PET-MAD-S 1.6+D3(BJ) (machine-learned potential) run on monoclinic ordered MoS0.25Se1.75 (Pm, No. 6), -3% biaxial strain in the (001) plane finished: strain energy = 23.81 meV atom⁻¹, average in-plane normal stress (+ tensile, − compressive) = -6.668 GPa